DFT results

Crystal  Space group  System  Functional  Remark  Result
cubic BAs  F-43m  Y on B's site, neutral, Y relaxed off the site, like an interstitial beside a vacancy  r²SCAN + T-matrix  not checked against measurements  ν_res for phonon scattering 2.6 THz
gas-phase dissociative ionization e⁻ + Al(CH2tBu)Cl2 → Al(CH2tBu)Cl + Cl⁺ + 2 e⁻  -  -  B2GP-PLYP-D3(BJ)//ωB97X-D3(BJ)  not checked against measurements  0 K thermochemical threshold energy 17.91 eV